formula & case & functional & remark & result \\
\hline
trivalent silicon defect bonded to two Si atoms and one O atom near the interface of Al-doped HfO$_2$/SiO$_2$ on Si(001) & 0.5 Å into the Si from interface 1, the upper (001) face of Si against SiO2, total charge 0, reaction: Si• + H2 → Si-H + H & LC-ωPBE & one path at one site in one model; the same calculation in HSE06 missed its lab check & activation energy of the forward reaction 0.86 eV; reverse reaction barrier 0.10 eV; ΔE = E$_{final}$ − E$_{initial}$ 0.76 eV \\
amorphous HfO2 with 6.7 OH per nm² & (cyclopentadienyl)tris(dimethylamido)hafnium adsorbed on a full inhibitor layer of isopropanol (bound by iPrOH + OH* → C3H7O* + H2O; 5.0 per nm²), less one molecule per cell,, 1.19 nm² cell & transition-state theory on optB88-vdW//r2SCAN+rVV10 & not checked against measurements; one patch of a glass that a learned potential made; with estimated vibrations & log10[k$_{des}$,mol (s⁻¹)] at 150 °C 9.1; log10[k$_{des}$,mol (s⁻¹)] at 250 °C 11.0; log10[k$_{des}$,mol (s⁻¹)] at 350 °C 12.3 \\
free pair of neutral germanium and xenon atoms & lowest electronic state found, classical scattering by the repulsive part of the potential, by centre-of-mass energy & scalar-relativistic ωB97M-V & not checked against measurements & MTCS at 100 eV 5.09 Å²; MTCS at 300 eV 3.10 Å²; MTCS at 1000 eV 1.71 Å²; MTCS at 3000 eV 0.892 Å² \\
monoclinic gallium sesquioxide & Si$_{Ga}$–C$_{O}$ complex, in its lowest form at each charge & DFT-HSE06 & the supercell may bias an open shell's anisotropy; not checked against measurements & dE_f/dε for biaxial strain in the (001) plane, tension positive, q = 0 -66 meV/%; dE_f/dε (uniaxial stress ∥ [100], tensile ε > 0, q = 0) -7 meV/% \\